Calculated properties

r²SCAN gives In5Sn2 in C2/m a formation energy of 0.06 eV per atom. LDA gives Cu2AgSn6 in C2/m (remark: doubtful: it includes the strain energy of another functional's geometry) a formation energy of 0.07 eV per atom.